DFT (PBEsol) gives the Si-terminated fluorite NiSi2(111)/O/Si-terminated fluorite NiSi2(111) junction with 8 O atoms/nm² (listed from the bottom up, close-packed rows parallel, the two leads twinned) (remark: the same calculation in r2SCAN missed its lab check; an idealized interface; the parted faces rebuild) a W_sep (weakest cleavage plane) of 1.41 J/m².
r2SCAN meta-GGA gives an asymmetric Σ3 (55-7)/(-1-13) [1-10] tilt boundary in diamond-cubic germanium (remark: not checked against measurements; a lower structure may exist; may not be converged; may depend on the cell's size) a W_sep of 1.91 J/m².
r2SCAN meta-GGA gives the Σ13 (320)[001] symmetric tilt grain boundary in fluorite CoSi2 (remark: not checked against measurements; may include another fault beside the boundary; a lower structure may exist; may depend on the cell's size) a W_sep of 3.01 J/m².
RPBE gives the Σ39 (752)[-111] symmetric tilt grain boundary in CsCl-type IrAl (remark: not checked against measurements) a W_sep of 2.60 J/m².
r2SCAN meta-GGA predicts that fcc aluminum bicrystal with a Σ3 (111) symmetric tilt boundary, common axis [1-10] (remark: not checked against measurements) has a W_sep of 1.82 J/m².
r2SCAN meta-GGA gives the bcc Mo(110) / 7.1 N atoms per nm² / bcc Mo(110) junction (listed from the bottom up, close-packed rows parallel) (remark: this method missed its lab check; an idealized interface) a W_sep (weakest cleavage plane) of 4.11 J/m².
r2SCAN meta-GGA gives the (43-71) twin boundary in hcp Ru (remark: not checked against measurements) a W_sep of 5.35 J/m².
RPBE gives the Σ7 (321)[-111] symmetric tilt grain boundary in bcc Fe (remark: not checked against measurements) a W_sep of 3.29 J/m².
r2SCAN meta-GGA predicts that the Σ3 (111)[1-10] symmetric tilt grain boundary in diamond-cubic Si (remark: not checked against measurements) has a W_sep of 3.10 J/m².
RPBE predicts that the Σ37 (610)[001] symmetric tilt grain boundary in fcc Cu (remark: not checked against measurements) has a W_sep of 1.95 J/m².
r2SCAN meta-GGA gives the Σ39 (752)[-111] symmetric tilt grain boundary in bcc Nb (remark: not checked against measurements) a W_sep of 3.72 J/m².
DFT (PBEsol) predicts that the Σ5 (790)/(11 -3 0)[001] asymmetric tilt grain boundary in bcc Ta (remark: not checked against measurements) has a W_sep of 4.00 J/m².
r2SCAN meta-GGA predicts that the Σ13 (001) twist grain boundary in fcc Rh (remark: not checked against measurements) has a W_sep of 4.11 J/m².
RPBE gives the (31-44) twin boundary in WC-type TaN (remark: not checked against measurements; a lower structure may exist; the cut leaves faces that lie above the crystal's plain ones) a W_sep of 3.16 J/m².
r2SCAN meta-GGA gives the Σ19 [1-10](116) symmetric tilt boundary in face-centred cubic Ir (remark: not checked against measurements; the cut leaves faces that lie above the crystal's plain ones; may depend on the cell's size) a W_sep of 5.03 J/m².
RPBE gives the W/W via interface, bcc (110) on both sides, with 3.5 S atoms/nm² at the interface (listed from the bottom up, close-packed rows parallel) (remark: the same calculation in r2SCAN missed its lab check; an idealized interface) a W_sep (weakest cleavage plane) of 3.88 J/m².
DFT (PBEsol) gives the Ti-terminated C49 TiSi2(010) / 8 O atoms per nm² / Si2-terminated C49 TiSi2(010) junction (listed from the bottom up, close-packed rows parallel) (remark: the same calculation in r2SCAN missed its lab check; an idealized interface; the parted faces rebuild; a lower structure may exist) a W_sep (weakest cleavage plane) of 1.53 J/m².
RPBE gives the Cu(111)/Ru(0001) (fcc/hcp) contact with 2.7 at./nm² of interfacial O (listed from the bottom up, matched at 13:12 surface cells, strained by up to 1.4%, each crystal's close-packed rows turned from the last one's by 16°) (remark: the same calculation in r2SCAN missed its lab check; an idealized interface; a lower structure may exist) a W_sep (weakest cleavage plane) of 1.69 J/m².
r2SCAN meta-GGA predicts that the symmetric (114)[1-10] tilt boundary of a β-Sn bicrystal (remark: not checked against measurements; r2SCAN puts another bulk phase lower; a lower structure may exist; may depend on the cell's size) has a W_sep of 0.70 J/m².
DFT (PBEsol) predicts that the symmetrical tilt grain boundary (10-11)[1-210] in hcp titanium (remark: not checked against measurements) has a W_sep of 4.12 J/m².
DFT (PBEsol) gives the (213) TB in C11b MoSi2 (remark: not checked against measurements) a W_sep of 4.40 J/m².
r2SCAN meta-GGA predicts that the symmetrical tilt grain boundary (10-15)[1-210] in hcp rhenium (remark: not checked against measurements; may depend on the cell's size) has a W_sep of 5.20 J/m².
r2SCAN meta-GGA gives the Al-terminated θ-CuAl2(110)/C/Al2-terminated θ-CuAl2(110) junction with 11.5 C atoms/nm² (listed from the bottom up, close-packed rows parallel) (remark: this method missed its lab check; an idealized interface; the parted faces rebuild; a lower structure may exist) a W_sep (weakest cleavage plane) of 2.28 J/m².
DFT (PBEsol) predicts that the Σ51 (117)[1-10] symmetric tilt grain boundary in rock-salt ZrN (remark: not checked against measurements; the cut leaves faces that lie above the crystal's plain ones) has a W_sep of 2.44 J/m².